Formula; Space group; Theory; Highest polar LO phonon frequency [cm^-1]
monoclinic CoMgSr₃O₆; C2/c, no. 15; r2SCAN+U and HSE06; 639